Calculated properties

At the r2SCAN level, SrCu4Sn2 [I4/mcm] shows an rms atomic displacement of strontium per Cartesian direction at 0 K of 0.045 Å, an rms atomic displacement of copper per Cartesian direction at 0 K of 0.049 Å and an rms atomic displacement of tin per Cartesian direction at 0 K of 0.038 Å.

At the r2SCAN level, Cu2P7 [C2/m] shows an rms atomic displacement of copper per Cartesian direction at 0 K of 0.046 Å and an rms atomic displacement of phosphorus per Cartesian direction at 0 K of 0.047 Å.

According to r2SCAN, orthorhombic holmium(III) sulfide [Pnma, #62] has an rms atomic displacement of holmium per Cartesian direction at 0 K of 0.033 Å and an rms atomic displacement of sulfur per Cartesian direction at 0 K of 0.049 Å.

At the r2SCAN+rVV10 level, orthorhombic LaYTe3 [Cmcm, #63] shows an rms atomic displacement of lanthanum per Cartesian direction at 0 K of 0.040 Å, an rms atomic displacement of yttrium per Cartesian direction at 0 K of 0.042 Å and an rms atomic displacement of tellurium per Cartesian direction at 0 K of 0.041 Å.